First-principles data

r2SCAN gives Nb5TaAs6 in #38 a volume of 17.6 Å³ per atom.